DFT results

PtS2 bilayer with antiparallel layers shifting laterally from AbC AcB to AbC BaC stacking order, biaxial strain ε = -2%, site order: bottom to top, uppercase = anion / optB86b-vdW (remark: not checked against measurements; this method probably binds layers somewhat too strongly) / binding energy per area between adjacent layers 22.98 meV/Å² / barrier height along the sliding path 21.73 meV per unit cell / E_barrier/A for interlayer sliding 2.081 meV/Å²
bilayer of boron phosphide on MoSSe (Se-Mo-S from the bottom) sliding from AbA Ba to AbA Cb stacking, stacking listed bottom to top, anions in uppercase, layers strained to a common in-plane lattice constant / rev-vdW-DF2 (remark: not checked against measurements; sensitive to the choice of valence shells) / interlayer binding energy (in AbA Cb stacking) 22.95 meV/Å² / sliding barrier (out of AbA Cb stacking) 29.16 meV per unit cell / sliding barrier per area (out of AbA Cb stacking) 3.251 meV/Å² / sliding barrier (out of AbA Ba stacking) 0.44 meV per unit cell / peak interlayer shear stress (out of AbA Cb stacking) 604 MPa
a stack of α-In2Se3-type Ga2Se3 (fourfold side down), α-In2Se3-type Ga2Se3 (fourfold side down) and α-In2Se3-type Ga2Se3 (fourfold side up) (bottom to top) in AbBcA BaAcB AcBbA stacking, sites lettered from the bottom, anions in capitals / rev-vdW-DF2 (remark: not checked against measurements; rough, as the gap is nearly or fully closed; sensitive to the choice of valence shells) / interlayer binding energy per van der Waals gap 17.50 meV/Å²
bilayer of GaSe-type GaInS2 (S-In-Ga-S from the bottom) on SnS2 sliding from AbC AccA to AbC BaaB stacking, stacking listed bottom to top, anions in uppercase, layers strained to a common in-plane lattice constant / r2SCAN+rVV10 (remark: not checked against measurements) / interlayer binding energy (in AbC AccA stacking) 15.41 meV/Å² / per-cell sliding energy barrier out of AbC AccA stacking 17.70 meV per unit cell / area-normalized sliding barrier for sliding away from AbC AccA stacking 1.507 meV/Å² / interlayer sliding barrier for sliding away from AbC BaaB stacking 11.39 meV per unit cell
6L WS2 with AbA/CaC/BcB/CaC/AbA/BcB stacking, sites labeled bottom to top, uppercase for anions and lowercase for cations / DFT-LDA (remark: not checked against measurements; the LDA lacks long-range dispersion) / interlayer binding energy per van der Waals gap 12.09 meV/Å²
4-layer InSe with AbbA CaaC BccB CbbC stacking, sites labeled bottom to top, uppercase for anions and lowercase for cations / rev-vdW-DF2 (remark: not checked against measurements; sensitive to the choice of valence shells) / interlayer binding energy per van der Waals gap 15.74 meV/Å²
a bilayer of SnSSe (Se-Sn-S from the bottom) on GaSe sliding from AbbA BcA to AbbA CaB stacking, sites lettered from the bottom, anions in capitals, strained to a common lattice / DFT-LDA (remark: not checked against measurements; the LDA lacks long-range dispersion) / interlayer binding energy (in AbbA BcA stacking) 10.29 meV/Å²
bilayer of H-MoSTe (Te-Mo-S from the bottom) on H-MoSTe (S-Mo-Te from the bottom) sliding from AbA BcB to AbA CaC stacking, sites labeled bottom to top, uppercase for anions and lowercase for cations / rev-vdW-DF2 (remark: not checked against measurements; sensitive to the choice of valence shells) / binding energy per area between adjacent layers 22.34 meV/Å² / barrier height along the sliding path 15.08 meV per unit cell / E_barrier/A for interlayer sliding 1.559 meV/Å² / theoretical shear strength for interlayer slip 408 MPa